[PBEsol+SOC] MnFe7(100) slab in I4/mmm, 3.9 Å slab (remark: doubtful): density of states within about 0.2 eV of the Fermi energy = 1.662 states/eV per atom, largest local magnetic moment (spin contribution) = 2.570 μ_B, highest atom-resolved orbital moment mL in absolute value = 0.060 μ_B
[PBEsol] ScZrIrAg in F-43m: density of states within about 0.2 eV of the Fermi energy = 0.800 states/eV per atom, mean magnitude of the group velocity on the Fermi surface = 3.467 10⁵ m/s, VRH shear modulus G = 35.59 GPa, Hill Young's modulus EH = 98.93 GPa, stiffness matrix element C11 = 178.6 GPa, stiffness matrix element C12 = 135.5 GPa
[PBEsol] HfTiCu in P4/mmm, (110) surface, 8.6 Å film: density of states within about 0.2 eV of the Fermi energy = 1.312 states/eV per atom
[HSE06] La2PtSe(10-10) slab in R-3m, 12.0 Å slab: density of states within about 0.2 eV of the Fermi energy = 0.498 states/eV per atom
[PBEsol] NbNiSi(001) slab in Pnma, 10.5 Å slab: density of states within about 0.2 eV of the Fermi energy = 0.791 states/eV per atom
[optPBE-vdW] CoNi2Zn(110) slab in P4/mmm, 7.1 Å slab: density of states within about 0.2 eV of the Fermi energy = 0.989 states/eV per atom, spin polarization P close to the Fermi level = -61.08 %, largest local magnetic moment (spin contribution) = 1.861 μ_B
[r2SCAN+SOC] PdAg2(001) slab in I4/mmm, 5.9 Å slab: density of states within about 0.2 eV of the Fermi energy = 0.329 states/eV per atom
[PBEsol] Ti3Al7(110) slab in C2/m, 15.0 Å slab: density of states within about 0.2 eV of the Fermi energy = 0.513 states/eV per atom